First-principles data

formula & theory & remark & result \\
\hline
Ge/In0.0625Al0.25Ga0.6875As0.75P0.25 on Ge(110) & HSE06 + SOC & this method failed a lab check: barrier for electrons & CBM of In$_{0.0625}$Al$_{0.25}$Ga$_{0.6875}$As$_{0.75}$P$_{0.25}$ relative to Ge 0.194 eV \\
In$_x$Ga$_{1-x}$As (x = 0.6875)/In$_{0.625}$Al$_{0.375}$As$_{0.25}$P$_{0.75}$ interface, (001) orientation, at the in-plane lattice constant of In$_{0.5}$Al$_{0.5}$As & HSE06 + SOC & - & CBM of In$_{0.625}$Al$_{0.375}$As$_{0.25}$P$_{0.75}$ relative to In$_{0.6875}$Ga$_{0.3125}$As 0.784 eV; VBM of In$_{0.6875}$Ga$_{0.3125}$As relative to In$_{0.625}$Al$_{0.375}$As$_{0.25}$P$_{0.75}$ 0.486 eV; calculated band gap of In$_{0.6875}$Ga$_{0.3125}$As 0.479 eV; calculated band gap of In$_{0.625}$Al$_{0.375}$As$_{0.25}$P$_{0.75}$ 1.75 eV \\